Within HSE06@PBE, WMo₃Se₈ in P6̄m2 (with the lattice vectors of WMo₃S₈) is found to have a computed band gap of 0.94 eV.

WVO₄ in I4̄m2 was studied in PBE (remark: doubtful: it includes the strain energy of another functional's geometry), where its formation energy equals -2.09 eV per atom.

Within BLYP, MoRu₂Al in Fm3̄m is found to have a density of states within about 0.2 eV of the Fermi level of 1.062 states/eV per atom and a mean Fermi velocity of 2.200 10⁵ m/s.

Within SCAN, Ga2SeTe2 in R3m is found to have a density of states within about 0.2 eV of the Fermi level of 0.390 states/eV per atom.

Within Stillinger-Weber (force field), Zn8S4Se3Te in P3m1 is found to have a volume of 22.2 Å³ per atom.

PtNiAl₄ in I422 was studied in r2SCAN, where its density of states within about 0.2 eV of the Fermi level equals 0.364 states/eV per atom.

SnSi₂ in P3̄m1 was studied in WC, where its density of states within about 0.2 eV of the Fermi level equals 0.262 states/eV per atom.

Within PBE, B2 AlRh (with the lattice vectors of FeRh) is found to have a mean Fermi velocity of 4.826 10⁵ m/s, a shear modulus (Hill average) of 88.57 GPa, a Young's modulus (Hill average) of 229.9 GPa, an elastic constant C11 of 279.9 GPa, an elastic constant C12 of 144.7 GPa and an elastic constant C44 of 106.1 GPa.

Within PET-MAD-S 1.6 (machine-learned potential), C15b MgCu₄Sn (at 16 gigapascals) is found to have a volume of 12.7 Å³ per atom.

SrPbTi₂O₆ in P4/mmm ((001)-plane biaxial strain: -2.4%) was studied in r2SCAN (remark: doubtful), where its hole mass (harmonic mean over directions) equals 0.745 m_e.

Within optB86b-vdW, Cd2ZnTe3 in Imm2 (+1.5% uniaxial strain along [001]) is found to have a volume of 33.0 Å³ per atom.

Within PBE, Zn₂GaAl₃O₈ in Cm ((001)-plane biaxial strain: +0.75%) is found to have a longest distance from Al to its first shell of neighbours of 2.050 Å and a strain normal to the (001) plane of -0.809 %.

Within PBEsol, Y₂ScInN₄ in R3m ((0001)-plane biaxial strain: -3%) is found to have a hole mass (harmonic mean over directions) of 0.415 m_e, an energy relative to the unstrained cell of 31.52 meV/atom and a mean in-plane stress, positive in tension of -13.31 GPa.

Fe₄AsP in P4mm was studied in PBE, where its formation energy equals -0.24 eV per atom.

Within PBEsol, WMoB₄ in R3̄m (under biaxial strain of +1.5% in the (101̄0) plane, other dimensions fixed) is found to have a mean distance to the nearest neighbour of 1.941 Å, a shortest distance from W to its first shell of neighbours of 2.230 Å and a longest distance from W to its first shell of neighbours of 2.407 Å.

Within PBEsol, Ga₂Al₂N₃As in Cm is found to have a density of states within about 0.2 eV of the Fermi level of 0.047 states/eV per atom.